{"compound": "ordered Rh2Al0.5Ga1.5Ge", "space_group": "Cm", "method": "PBEsol", "volume per atom [Å³ per atom]": 15}
{"compound": "Ru6ZrP4", "space_group": "P-6m2", "system": "neutral P_Ru center (4-fold site), vs. pure elements, 33 atoms/cell", "method": "r²SCAN", "energy of formation [eV]": 3.1}
{"compound": "ordered Sr0.5Ca0.5AuZn", "space_group": "P-3m1", "system": "(11-20) facet, thickness t = 11.3 Å", "method": "PBEsol", "work function Φ [eV]": 3.4}
{"compound": "Cr2Ti2CN3", "space_group": "R-3m", "system": "(11-20) facet, thickness t = 7.4 Å", "method": "TASK", "average DOS within approximately ±0.2 eV of the Fermi level [states/eV per atom]": 0.428, "spin polarization ratio near the Fermi energy [%]": 43.62, "highest spin magnetic moment among all atomic sites [μB]": 2.717}
{"compound": "TiCu2Al", "space_group": "Fm-3m", "system": "Re substituting for Cu, 25% Re", "method": "HSE06", "average DOS within approximately ±0.4 eV of the Fermi level [states/eV per atom]": 0.389}
{"compound": "VTa8", "space_group": "I4/mmm", "method": "PET-OMat-S (machine-learned potential)", "compression modulus [GPa]": 186}
{"compound": "CuPdCa3", "space_group": "P2_1/m", "system": "(010) facet, thickness t = 6.3 Å", "method": "HSE06", "average DOS within approximately ±0.2 eV of the Fermi level [states/eV per atom]": 0.497}
{"compound": "ordered Sn0.5Ge0.4375Si0.0625", "space_group": "P1", "system": "As_Sn center (site 3 of 8), 1-in-16 replacement", "method": "r²SCAN", "average DOS within approximately ±0.4 eV of the Fermi level [states/eV per atom]": 0.167}
{"compound": "ordered In0.5Ga1.5NAs", "space_group": "Cm", "system": "(010) facet, thickness t = 7.2 Å", "method": "HSE03", "CBM depth below vacuum [eV]": 4.3}
{"compound": "Sc2SbS", "space_group": "R3m", "system": "(11-20) facet, thickness t = 9.3 Å", "method": "r²SCAN", "γ_surf [J m⁻²]": 1.0}
{"compound": "Zn3PtCa", "system": "(110) surface slab, approximately 10 Å in thickness, {112}-oriented with respect to the parent tetragonal axes", "method": "EV93", "work function Φ [eV]": 3.4}
{"compound": "Nb13Ti3", "space_group": "Amm2", "system": "Sc_Ti center (next to 12 Nb and 2 Ti), 1-in-6 replacement", "method": "r2SCAN+SOC", "remark": "doubtful: it includes the strain energy of another functional's geometry", "substitution energy [eV]": 0.4}
{"compound": "Mg2Cd2HgTe5", "space_group": "Imm2", "method": "r²SCAN", "formation enthalpy [eV per atom]": -0.7}
{"compound": "PbZnF6", "space_group": "R-3", "system": "(10-10) facet, thickness t = 7.6 Å", "method": "vdW-DF3-opt2", "remark": "doubtful: it includes the strain energy of another functional's geometry", "γ_surf [J m⁻²]": 0.7}
{"compound": "Hf2ZrNbN4", "space_group": "P4/mmm", "method": "r²SCAN", "unit cell dimension a [Å]": 4.505, "unit cell dimension c [Å]": 4.509}
{"compound": "AlZnTi3", "space_group": "C2/c", "method": "r²SCAN", "unit cell dimension a [Å]": 3.926, "lattice parameter b [Å]": 20.72, "unit cell dimension c [Å]": 3.926}